Computed values

OH-terminated amorphous SiO₂ (4.1 OH nm⁻²), band of the rock of CH3 bonded to Si (mixed with the motion of the slab's own bonds; the 3rd highest in wavenumber of 3 such; one mode per cell) at the reacting site after the step O-H* + SiMe3Cl → O-SiMe3* + HCl, 1.5 nm² surface cell by rev-vdW-DF2 (remark: such values missed their lab check in r2SCAN+rVV10; one small patch, and a learned potential made the glass; the product may have lower forms; less sure, as it couples to atoms that were held) -> harmonic wavenumber 646 cm-1